DFT results

Q: What does PBEsol on rescaled r²SCAN geometries give for a freestanding (111) thin film (t = 1.69 nm) of hafnium nitride (No. 225) (13 atomic layers, symmetric Hf termination) (remark: this method missed its lab check on elements' work functions)?
A: The electron work function is 4.56 eV.